With DFT (PBEsol), we obtain for NiRu (P4/mmm) a density of states within about 0.2 eV of the Fermi level of 1.353 states/eV per atom and a mean Fermi velocity of 3.715 10⁵ m/s.
Calculations on BiSbO₄ (P4̄m2) with DFT (PBEsol) yield a density of states within about 0.2 eV of the Fermi level of 0.267 states/eV per atom.